Calculated properties

r²SCAN+rVV10 run on initially bare GaN(10-10), after adsorbing 4.1 H per nm², 0.99 nm² cell (remark: from a provisional projection) finished: average Ga-N back-bond ICOHP before surface modification (bonds that stay intact, surface Ga that receives 1 added H) = -6.69 eV, ICOHP_avg,after of retained Ga–N back bonds for surface Ga coordinated by 1 added H = -5.20 eV
rev-vdW-DF2 run on clean wurtzite ZnO(10-10), ordered monolayer of the thiol C11H24OS (R-SH → RS* + H*, R = 11-hydroxyundecyl, H* on a surface anion), 3.98 molecules per nm², 2 per cell (remark: this kind of calculation missed its lab check; such changes were mostly too negative) finished: coating-induced vacuum level shift without band bending = -0.95 eV
HSE06 ΔSCF on r²SCAN+rVV10 geometries run on α-cristobalite SiO2(101) with 4.9 single silanols per nm², N atom (in H3N2Ni; bonded to 2 H, N and Ni) of the adsorbed product of the step O-Ni(acac)* + N2H4 → O-Ni(NHNH2)* + Hacac (earlier: Ni(acac)2 binds at O-H and loses acac as Hacac), coverage 0.61 per nm² (remark: its lab check passed, but had no case like this; the product may have lower forms) finished: N 1s core ionization energy (relative to the vacuum level of the surface with no adsorbate, calibrated using one experimental peak) = 407.90 eV
r²SCAN on r²SCAN+rVV10 geometries run on HfO2(-111) (monoclinic, hydroxylated, 2.3 terminal OH nm⁻² + 2.3 bridging OH nm⁻²), Cl atom (bonded to W, and to Hf of the surface; one of 3 alike) of intact adsorbed WCl6, coverage 0.76 per nm² (remark: at best metastable, as a reacted form is lower; a bond of the surface opens) finished: Bader atomic charge q(Cl) in the electronic ground state = -0.48 e, Cl Bader charge (core-hole state, incl. hole charge) = 0.06 e, Bader electrons gained by the adsorbate upon core-hole creation (overestimates the charge transfer) = 0.20
r²SCAN+rVV10 run on wurtzite AlN with Ga on 4.17% of the cation sites and Y on 4.17% of the cation sites, stress-free, one quasi-random Al44Ga2Y2N48 cell, uniform polarization reversal through the layered hexagonal structure finished: P_s = ΔP/2 along the c axis = 131.4 μC cm⁻², mean anion displacement between the two polarization states, relative to the cations = 1.178 Å, average dynamical charge per anion along the switching path = -2.97 e
r2SCAN run on 3C polytype of SiC (F-43m) with lead substituting for 3.12% of the carbon at a dopant density of 1.5×10²¹ cm⁻³, periodic array of neutral dopants, at the undoped r2SCAN lattice, no spin-orbit coupling (remark: not checked against measurements; the conduction band edge is ill-defined) finished: energy of the lowest split conduction-band-edge level in the doped crystal relative to the undoped edge = -0.419 eV, unfolding weight of the lowest-energy CBM sublevel = 31 %, ΔE_C on doping, 2nd-lowest sublevel of the split edge = 0.155 eV, spectral weight of the second-lowest CBM-derived level = 64 %
binary-encounter-Bethe (BEB) theory on Hartree-Fock orbitals with an ωB97M-V threshold run on gaseous LaH(NEtMe)2, name: bis(ethylmethylamido)hydridolanthanum (remark: not checked against measurements) finished: total electron impact ionisation cross-section at 8 eV = 0.116 Å², total electron impact ionisation cross-section at 10 eV = 1.04 Å², total electron impact ionisation cross-section at 12 eV = 2.43 Å², total electron impact ionisation cross-section at 15 eV = 5.01 Å², total electron impact ionisation cross-section at 20 eV = 10.6 Å², total electron impact ionisation cross-section at 30 eV = 18.7 Å²
RPBE//r²SCAN+rVV10 run on β-Si3N4(0001) with a mixed termination of 6.0 NH2 nm⁻² and 6.0 NH nm⁻², etch step (*N)2(*NH)Ti(NH2) + HF(g) → (*N)2(*NH)TiF + NH3(g) (HF replacing NH2; Ti in place of the reacting Si atom), 1.50 nm² cell (remark: not checked against measurements; a proton is already shared or passed in the adsorbed state) finished: adsorption energy of the pre-reaction complex (negative if exothermic) = -0.72 eV